Calculated properties

Cu2O in Pn-3m, interstitial H next to interstitial H, charge 0, atom: Cu with 1 H at 1.56 Å, 1 O at 1.86 Å and 1 Cu at 2.44 Å, 1.6 Å from the defect by r2SCAN ΔSCF (remark: such values missed their lab check, which had only other elements) -> change in copper 2p binding energy from its perfect-crystal value 0.54 eV, initial-state component of the copper 2p XPS chemical shift, referenced to the defect-free host 0.43 eV, final-state relaxation contribution to the Cu 2p BE shift from the perfect-lattice value 0.11 eV